First-principles data

formula; space group; system; theory; remark; local moment of the impurity atom [μB]; defect-induced magnetic moment change ΔM [μB]
theta-TaN; P-6m2; W on Ta's site next to a vacancy of Ta, in the lowest form on its migration path; GGA-PBEsol; not checked against measurements; 0.0; 0.0
Ag; -; Mo_Ag-V_Ag, lowest-energy structure on the migration pathway; GGA-PBEsol; -; 2.0; 2.9